Computed values

rhombohedral Li3Tl3PdO8 (space group R-3m, no. 166) by DFT (r2SCAN) → E_above_hull 50 meV atom⁻¹, cohesion energy 3.65 eV/atom, crystallographic density Dx 7.90 g/cm^3, formation enthalpy with spin-orbit coupling -1.111 eV/atom
tetragonal Mg3In4Ga (space group I4/mmm, no. 139) by DFT (r2SCAN) → mean net atomic charge of Mg from Bader analysis 1.42 e, mean net atomic charge of In from Bader analysis -0.95 e, mean net atomic charge of Ga from Bader analysis -0.49 e
BaIr2SnSb (space group P21/m) by DFT (r2SCAN) → unscreened free-electron (Drude) plasma energy 3.50 eV, lowest principal unscreened plasma frequency 2.21 eV, ħω of the lowest plasmon 12.12 eV, plasmonic figure of merit −ε′/ε″ at 633 nm 0.22, fraction of incident sunlight absorbed by an opaque specimen 42 %, visible light transmission (VLT) through a 10 nm film 32 %
trigonal Ti3CAsN (space group P-3m1, no. 164) by DFT (r2SCAN) → plasma frequency ωp 2.94 eV, root-mean-square Fermi velocity 4.14 ×10⁵ m/s, interconnect figure of merit ρλ 24.8 ×10⁻¹⁶ Ω m², minimum plasma frequency 2.54 eV, largest principal plasma frequency 3.13 eV, resistivity–mean free path product along the best axis 22.0 ×10⁻¹⁶ Ω m²
tetragonal Pd3Zn (space group I4/mmm, no. 139) by DFT (r2SCAN) → Pd–Pd nearest-neighbor distance 2.73 Å, Pd–Zn nearest-neighbor distance 2.73 Å
tetragonal Ba2GaMoO6 (space group I4/mmm, no. 139) by r²SCAN+U → electron effective mass m* 1.80 m_e
monoclinic C11H9F2NO3 (space group P21, no. 4) by r²SCAN+rVV10 → band gap pressure coefficient -37.7 meV/GPa, theoretical band-gap deformation potential dE_g/d ln V 0.52 eV, theoretical volume deformation potential of the minimum direct band gap 0.86 eV, bulk modulus of elasticity 13.9 GPa
CePtZn (space group Pnma) by DFT (r2SCAN) → Pt–Zn nearest-neighbor distance 2.68 Å, Ce–Pt nearest-neighbor distance 2.95 Å
triclinic C12H16BrFN2Pd (space group P-1, no. 2) by r²SCAN+rVV10 → VB1–VB2 splitting 0.04 eV
tetragonal Cu2AgAu2 (space group P4/mbm, no. 127) by DFT (r2SCAN) → DOS at the Fermi level (SOC included) 0.29 per eV per atom
orthorhombic MgPdSn (space group Pnma, no. 62) by DFT (r2SCAN) → Vzz at the Mg nucleus -1.54 ×10²¹ V/m², EFG asymmetry parameter η at the Mg site 0.50, absolute value of the nuclear quadrupole coupling constant of magnesium 7.43 MHz, highest ν_NQR(Mg) 2.13 MHz, Vzz at the Pd nucleus 2.26 ×10²¹ V/m², EFG asymmetry parameter η at the Pd site 0.52
triclinic C12H12AuClF6N3P (space group P-1, no. 2) by r²SCAN+rVV10 → Vzz at the P nucleus 0.39 ×10²¹ V/m², EFG asymmetry parameter η at the P site 0.20, Vzz at the Cl nucleus 21.3 ×10²¹ V/m², EFG asymmetry parameter η at the Cl site 0.15, absolute value of the nuclear quadrupole coupling constant of chlorine 42.0 MHz, highest ν_NQR(Cl) 21.1 MHz
rhombohedral Nb3Ru4Ge (space group R-3m, no. 166) by DFT (r2SCAN) → volume per atom 15 Å^3/atom
tetragonal NbPd12Al3 (space group P4/mmm, no. 123) by DFT (r2SCAN) → N_4d(EF) of Nb in states/(eV·Nb atom) 0.39, N_4d(EF) of Pd in states/(eV·Pd atom) 0.45, N_3p(EF) of Al in states/(eV·Al atom) 0.14
trigonal Cs2Al(NO3)5 (space group P3121, no. 152) by DFT (r2SCAN) → electron effective mass along c 4.8 m_e
monoclinic Li4InTcO6 (space group C2, no. 5) by DFT (r2SCAN) → local magnetic moment on Tc 1.12 Bohr magnetons